MgCdB4C4 [P2/m]
functional: r2SCAN
remark: doubtful: the cell and its end members may not have kept one structure
E_mix (ref. MgB2C2 and CdB2C2, both Pnnm): 7.392 meV per atom